formula & symmetry & case & theory & remark & result \\
\hline
clean W(110) surface & - & reaction Hf(NMe2)4 → Hf(NMe2)3* + NMe2* (Hf(NMe2)4 = tetrakis(dimethylamido)hafnium) at a full inhibitor layer of methanesulfonic acid (bound by MeSO3H → CH3SO3* + ½ H2; 6.1 per nm²), less one molecule per cell,, 1.48 nm² cell, gas at 10 Pa & transition-state theory on optB88-vdW//r2SCAN+rVV10 & not checked against measurements; a lower path may exist; from a constrained structure, not a true saddle; its electronic state is in doubt; the final products' energy is unknown; the inhibitors move aside, over an unknown barrier; with estimated vibrations & log₁₀ of the net reaction rate per surface site (s⁻¹) at 150 °C, side reactions ignored -37.6; log₁₀ of the net reaction rate per surface site (s⁻¹) at 250 °C, side reactions ignored -31.8; log₁₀ of the net reaction rate per surface site (s⁻¹) at 350 °C, side reactions ignored -27.8 \\
dried a-SiO$_2$ with strained, exposed Si atoms and 1.4 free OH groups per nm² & - & C atom (in C2H3O2; bonded to 3 H and C) of reacted acetic acid (split into C2H3O2 (on Si) and H (on O)), coverage 0.69 per nm² & PBEsol ΔSCF on r2SCAN+rVV10 geometries & its lab check passed, but had no case like this; one small patch, and a learned potential made the glass; the surface is metastable, as it has a lower form; other products may be lower & C 1s XPS peak position on a binding-energy scale zeroed at the adsorbate-free surface's vacuum level and calibrated with one measured line 291.53 eV \\
amorphous In-Ga-Zn oxide (In:Ga:Zn = 1:2:1) & - & O atom (bonded to 2 Ga and 1 Zn; 3.02 Å from the defect) at an O vacancy (charge +2; the missing O was bonded to 3 Ga; nearest metals Ga at 2.5 Å, Ga at 2.7 Å, Ga at 3.3 Å, Zn at 3.3 Å and Zn at 3.4 Å) & HSE06 on r2SCAN geometries & such values missed their lab check; a learned potential made the glass; includes a lasting rearrangement of the glass & electric quadrupole coupling constant C_Q of the O-17 nucleus -6.33 MHz \\
amorphous Ga$_2$O$_3$ (a-Ga$_2$O$_3$) & - & O atom (neighbours Ga at 1.89 Å (which has 4 O), Ga at 1.89 Å (4 O), Ga at 1.90 Å (3 O); 5.6 Å from the defect) at an O vacancy holding one H (charge 0; as H on metal; the missing O was bonded to 3 Ga; nearest metals Ga at 1.7 Å, Ga at 1.8 Å, Ga at 2.4 Å, Ga at 3.0 Å and Ga at 3.2 Å) & LAK on r2SCAN geometries & not checked against measurements; a learned potential made the glass; this form is never the stable one in HSE06 & oxygen-17 isotropic hyperfine coupling (HFC) -111 MHz; principal ¹⁷O HFCC (smallest in magnitude) -90.0 MHz; intermediate-magnitude ¹⁷O A-tensor principal component -90.0 MHz; largest-magnitude ¹⁷O A-tensor principal component -153 MHz \\
nitrogen substituting for oxygen in amorphous indium gallium zinc oxide (In:Ga:Zn = 1:1:2) & - & at an O site originally bonded to Zn at 1.97 Å, In at 2.12 Å, In at 2.17 Å, In at 2.30 Å, Fermi level at the conduction band minimum, against ½N2 and ½O2 & r²SCAN & a learned potential made the glass; not checked against measurements, and a related check on crystals missed; a single hole may be bound too weakly; one site in one model & E$_{form}$, charge state 0 4.65 eV \\
YNiIn & P-62m & r2SCAN structure & LAK & - & ballistic conductance per unit area across the (0001) plane 0.644 ×10¹⁵ S/m²; ballistic conductance per unit area across the (10$\bar{1}$0) plane 0.404 ×10¹⁵ S/m²; ballistic conductance per unit area across the (11$\bar{2}$0) plane 0.411 ×10¹⁵ S/m²; ballistic conductance per unit area across the (10$\bar{1}$1) plane 0.654 ×10¹⁵ S/m² \\
single gas-phase pair of neutral Te and Ba atoms & - & lowest electronic state found, spin-unrestricted & scalar-relativistic Hartree-Fock & unlike r2SCAN's & number of excess majority-spin electrons at a distance of 0.6 Å 4; number of excess majority-spin electrons at a distance of 0.8 Å 6; number of excess majority-spin electrons at a distance of 2 Å 2 \\
second transition state in the aqueous cleavage of the Si-Si bond of Si(GeH3)(SiH3)(OH)-SiH3 (a cluster model of SiGe) by OH⁻ & - & 3 further explicit waters, etchant at 1 mol/L, associative path; at this point: Si-Si breaks & ωB97M-V/SMD//B3LYP-D4 & - & bond order (Wiberg) of the Si–Si linkage to the departing fragment 0.33; IAO partial charge of the central Si 1.03 e; IAO charge on the leaving Si -0.14 e \\
[Mg(C$_4$H$_4$O$_6$)(H$_2$O)$_5$]⁰(aq) & - & octahedral, singlet, ligand bound by 1 carboxyl O, protonated at alcohol O ×2; ligand, in any protonation state: L-tartrate & ωB97M-V/SMD//B3LYP-D4 with 12 explicit outer waters & - & Σq_IAO(outer H2O) -0.07 e \\
TiCpCl adsorbed on N/Ti-terminated TiN(100) & - & - & rev-vdW-DF2 & this method missed its lab check & formation energy relative to Ti(s), CH$_4$(g), HCl(g) and H$_2$(g) 2.25 eV \\
bare (111) surface of cubic bixbyite In$_2$O$_3$ & - & surface In atom (bonded to 4 O, and to Cl of the adsorbate; 0.9 Å below the adsorbate-free surface's top heavy atom; one of 2 alike) beside the adsorbed product of the step MoO2Cl2 → MoO2Cl* + Cl*, coverage 0.56 per nm² & r2SCAN+rVV10 & the product may have lower forms & shortest In–O bond 2.08 Å; longest In–O bond 2.11 Å; r(In_surf–Cl_ads) 2.70 Å \\
amorphous In-Ga-Zn oxide (In:Ga:Zn = 3:1:2) & - & In atom (bonded to 6 O at 2.06 to 2.42 Å), defect-free, quenched sample 1 & r2SCAN with semicore states & such values missed their lab check, which had only other elements; a learned potential made the glass & ¹¹⁵In quadrupolar coupling constant C_Q -244 MHz \\